Calculated properties

Ge3B7As3N7 (#147) by HSE => computed energy gap 1.75 eV